DFT results

LaLuY2O6 [P3m1] was studied in WC (remark: doubtful: it includes the strain energy of another functional's geometry), where its energy of mixing from LaYO3 and LuYO3 in the P3m1 structure equals 20.28 meV/atom.